{"compound": "β-Ga2O3", "space_group": "C2/m, #12", "system": "complex of iron on the gallium site and hafnium on the gallium site (Fe_{Ga}–Hf_{Ga}), charge +1, spin 5/2, on the Ga site with 6 O at a mean 2.00 Å and the Ga site with 6 O at a mean 2.00 Å, about C1 symmetry, nucleus: O with 2 Ga at 1.84 Å and 1 Fe at 1.96 Å, 1.96 Å from the atom with the most spin", "method": "HSE", "smallest-magnitude principal value of the ¹⁷O hyperfine tensor [MHz]": -12.3, "¹⁷O A-tensor eigenvalue of intermediate magnitude [MHz]": -15.2, "oxygen-17 hyperfine interaction tensor eigenvalue farthest from zero [MHz]": -19.3, "A_iso^core(¹⁷O) [MHz]": 2.76}
{"compound": "rutile GeO2", "space_group": "P4_2/mnm, #136", "system": "iridium on the germanium site (Ir_{Ge}), charge 0, spin 1/2, about D2h symmetry, nucleus: O with 3 Ge at 1.88 to 1.91 Å, 3.93 Å from the atom with the most spin, mean of 8 alike", "method": "HSE", "smallest-magnitude principal value of the ¹⁷O hyperfine tensor [MHz]": -0.31, "¹⁷O A-tensor eigenvalue of intermediate magnitude [MHz]": -0.35, "oxygen-17 hyperfine interaction tensor eigenvalue farthest from zero [MHz]": -1.78, "A_iso^core(¹⁷O) [MHz]": 0.23}
{"compound": "B1 MgO", "system": "complex of titanium on the magnesium site and a missing magnesium atom (Ti_{Mg}–v_{Mg}), charge -2, spin 1, about C2v symmetry, nucleus: O with 5 Mg at 1.98 to 2.05 Å, 3.65 Å from the atom with the most spin, mean of 2 alike", "method": "HSE", "smallest-magnitude principal value of the ¹⁷O hyperfine tensor [MHz]": 0.18, "¹⁷O A-tensor eigenvalue of intermediate magnitude [MHz]": 0.18, "oxygen-17 hyperfine interaction tensor eigenvalue farthest from zero [MHz]": -0.52, "A_iso^core(¹⁷O) [MHz]": 0.03}
{"compound": "α-Al2O3", "system": "complex of fluorine on the oxygen site and yttrium on the aluminum site (F_{O}–Y_{Al}), charge 0, spin 1/2, about C1 symmetry, nucleus: O with 3 Al at 1.77 to 1.91 Å and 1 Y at 2.22 Å, 2.22 Å from the atom with the most spin", "method": "HSE", "remark": "this charge is never the stable one", "smallest-magnitude principal value of the ¹⁷O hyperfine tensor [MHz]": -48.8, "¹⁷O A-tensor eigenvalue of intermediate magnitude [MHz]": -49.1, "oxygen-17 hyperfine interaction tensor eigenvalue farthest from zero [MHz]": -72.7, "A_iso^core(¹⁷O) [MHz]": 4.68}
{"compound": "m-ZrO2", "system": "complex of hafnium on the zirconium site and titanium on the zirconium site (Hf_{Zr}–Ti_{Zr}), charge -2, spin 1, about C1 symmetry, nucleus: O with 2 Zr at 1.98 to 2.08 Å and 1 Ti at 2.15 Å, 2.15 Å from the atom with the most spin", "method": "HSE", "smallest-magnitude principal value of the ¹⁷O hyperfine tensor [MHz]": 0.42, "¹⁷O A-tensor eigenvalue of intermediate magnitude [MHz]": 1.33, "oxygen-17 hyperfine interaction tensor eigenvalue farthest from zero [MHz]": 2.29, "A_iso^core(¹⁷O) [MHz]": -0.43}
{"compound": "bixbyite In2O3", "space_group": "Ia-3, #206", "system": "complex of hafnium on the indium site and a fluorine interstitial (Hf_{In}–F_{i}), charge +1, spin 1/2, on the In site with 6 O at a mean 2.19 Å, about C1 symmetry, nucleus: O with 4 In at 2.13 to 2.23 Å, 2.62 Å from the atom with the most spin", "method": "HSE", "remark": "a lower, rearranged state exists", "smallest-magnitude principal value of the ¹⁷O hyperfine tensor [MHz]": 0.62, "¹⁷O A-tensor eigenvalue of intermediate magnitude [MHz]": 0.72, "oxygen-17 hyperfine interaction tensor eigenvalue farthest from zero [MHz]": -35.4, "A_iso^core(¹⁷O) [MHz]": 10.2}
{"compound": "baddeleyite-type HfO2", "system": "complex of zirconium on the hafnium site and a missing oxygen atom (Zr_{Hf}–v_{O}), charge +1, spin 1/2, on the O site with 3 Hf at a mean 2.08 Å, about C1 symmetry, nucleus: O with 3 Hf at 2.06 to 2.10 Å, 3.62 Å from the atom with the most spin", "method": "HSE", "smallest-magnitude principal value of the ¹⁷O hyperfine tensor [MHz]": -7.04, "¹⁷O A-tensor eigenvalue of intermediate magnitude [MHz]": -7.24, "oxygen-17 hyperfine interaction tensor eigenvalue farthest from zero [MHz]": -16.0, "A_iso^core(¹⁷O) [MHz]": 2.17}
{"compound": "wurtzite ZnO", "space_group": "P63mc", "system": "K on Zn's site, charge 0, spin 1/2, about Cs symmetry, nucleus: O with 4 Zn at 1.93 to 1.99 Å, 2.85 Å from the atom with the most spin, mean of 2 alike", "method": "HSE", "smallest-magnitude principal value of the ¹⁷O hyperfine tensor [MHz]": 3.22, "¹⁷O A-tensor eigenvalue of intermediate magnitude [MHz]": 3.29, "oxygen-17 hyperfine interaction tensor eigenvalue farthest from zero [MHz]": -19.6, "A_iso^core(¹⁷O) [MHz]": 6.39}
{"compound": "monoclinic InGaZnO4", "space_group": "P2/m, #10", "system": "complex of tungsten on the indium site and a zinc-on-gallium antisite (W_{In}–Zn_{Ga}), Ga and Zn ordered in rows, charge +1, spin 1/2, on the In site with 6 O at a mean 2.19 Å, about C1 symmetry, nucleus: O with 1 W at 1.99 Å, 1 Zn at 2.07 Å and 2 In at 2.23 Å, 1.99 Å from the atom with the most spin", "method": "HSE", "smallest-magnitude principal value of the ¹⁷O hyperfine tensor [MHz]": 3.87, "¹⁷O A-tensor eigenvalue of intermediate magnitude [MHz]": 4.27, "oxygen-17 hyperfine interaction tensor eigenvalue farthest from zero [MHz]": -14.1, "A_iso^core(¹⁷O) [MHz]": 2.75}
{"compound": "tetragonal ZrSiO4", "space_group": "I4_1/amd, #141", "system": "complex of nitrogen on the oxygen site and phosphorus on the silicon site (N_{O}–P_{Si}), charge -1, spin 1/2, about C1 symmetry, nucleus: O with 1 Si at 1.61 Å and 2 Zr at 2.19 to 2.22 Å, 2.22 Å from the atom with the most spin", "method": "HSE", "remark": "this charge is never the stable one", "smallest-magnitude principal value of the ¹⁷O hyperfine tensor [MHz]": 2.89, "¹⁷O A-tensor eigenvalue of intermediate magnitude [MHz]": 7.79, "oxygen-17 hyperfine interaction tensor eigenvalue farthest from zero [MHz]": 8.24, "A_iso^core(¹⁷O) [MHz]": 0.52}
{"compound": "A-type La2O3", "system": "iron on the lanthanum site (Fe_{La}), charge +3, spin 2, about C1 symmetry, nucleus: O with 1 Fe at 1.71 Å and 3 La at 2.47 to 2.50 Å, 1.71 Å from the atom with the most spin", "method": "HSE", "remark": "this charge is never the stable one; a lower, rearranged state exists", "smallest-magnitude principal value of the ¹⁷O hyperfine tensor [MHz]": 8.88, "¹⁷O A-tensor eigenvalue of intermediate magnitude [MHz]": -12.6, "oxygen-17 hyperfine interaction tensor eigenvalue farthest from zero [MHz]": -14.0, "A_iso^core(¹⁷O) [MHz]": 0.11}
{"compound": "HfZrO4", "space_group": "Pc", "system": "C on O's site next to F on O's site, polar orthorhombic phase, Hf and Zr in alternate (001) planes, charge -2, spin 1/2, on the O site with 1 Hf and 2 Zr at a mean 2.11 Å and the O site with 2 Hf and 2 Zr at a mean 2.19 Å, about C1 symmetry, nucleus: O with 2 Hf at 2.13 to 2.18 Å and 2 Zr at 2.14 to 2.18 Å, 2.18 Å from the atom with the most spin", "method": "HSE", "smallest-magnitude principal value of the ¹⁷O hyperfine tensor [MHz]": 3.96, "¹⁷O A-tensor eigenvalue of intermediate magnitude [MHz]": 5.23, "oxygen-17 hyperfine interaction tensor eigenvalue farthest from zero [MHz]": -15.5, "A_iso^core(¹⁷O) [MHz]": 3.82}